{"formula": "Zr3Mn2Ni4", "sg": "P-1", "case": "(10-1) surface", "xc": "r²SCAN", "E_surf [J/m^2]": 2.03}
{"formula": "Cu2BeSnSe4", "sg": "I-4", "case": "(112) surface", "xc": "r²SCAN+rVV10", "remark": "may be polar", "E_surf [J/m^2]": 0.60}
{"formula": "BaZnO₂", "sg": "P3₁21", "case": "(112̄2) slab", "xc": "r²SCAN", "E_surf [J/m^2]": 0.93}
{"formula": "ZrAuAl₂", "sg": "P4/mmm", "case": "(212) slab", "xc": "r²SCAN", "E_surf [J/m^2]": 1.76}